Calculated properties

| Crystal | Space group | Theory | Magnetisation [T] | Spin polarisation at Fermi level [%] |
|---|---|---|---|---|
| Sn$_3$Ti$_{10}$Sb$_3$ | P-62m, #189 | DFT-r2SCAN | 0.090 | -1 |